DFT results

| Formula | Space group | System | Method | Remark | Computed E_gap [eV] | expt. |
|---|---|---|---|---|---|---|
| cubic Ni3CoSi8 | No. 221 | biaxial ε_∥ = +0.5%, (001) plane | DFT-PBE | - | 0.0 | - |
| rhombohedral CrAgSSe | No. 160 | under 1.5 GPa | PBEsol+U | - | 0.4 | - |
| orthorhombic TaAgK2S4 | No. 70 | - | r2SCAN+rVV10 | - | 2.8 | - |
| tetragonal SnGeSeTe | No. 99 | uniaxially strained by +3% along [100] | DFT-PBE | doubtful: so small a gap may close between the k-points | 0.1 | - |
| InAlN2 | P3m1 | on the lattice of ScAlN2 | DFT-PBEsol | - | 1.0 | Al0.5In0.5N (alloy, wurtzite, P63mc): optical gap = 2.56 eV (film, sputtered on sapphire, degenerate n-type 10^20-10^21 cm-3, Burstein-Moss shifted) |
| SrPbHf2O6 | P4/mmm | - | DFT-PBE | - | 3.1 | - |
| SnPt2Se6 | P-3m1 | - | optB88-vdW | - | 0.0 | - |
| zinc-blende ZnS | F-43m | +2.25% shear strain between [001] and [110] | DFT-PBE | - | 2.0 | unstrained ZnS (sphalerite, F-43m): band gap = 3.6 eV |
| WTaSe4 | - | ultrathin sheet, +2% in-plane uniaxial strain perpendicular to the shortest lattice vector | DFT-PBEsol | - | 0.0 | - |
| orthorhombic InOF (indium oxyfluoride) | No. 70 | biaxial ε_∥ = +1.5%, (010) plane | DFT-PBE | - | 1.2 | - |
| InGa4AlAs6 | P3m1 | - | DFT-PBEsol | doubtful: the gap is so narrow that the bands may be crossed or inverted | 0.1 | - |
| Hf2N | P42/mnm | at 4 GPa | DFT-r2SCAN | - | 0.0 | - |
| orthorhombic ordered Ge0.5Si0.5C | No. 38 | - | PBE0@PBE | - | 2.9 | - |
| trigonal GeBi4Te7 | No. 164 | - | rev-vdW-DF2 | - | 0.4 | band gap = 0.22 eV (0 K) |
| Ca3Al2N4 | C2/c | - | DFT-PBEsol | - | 2.5 | - |
| alpha-beryllium chloride | No. 72 | - | HSE06@PBE | - | 7.9 | - |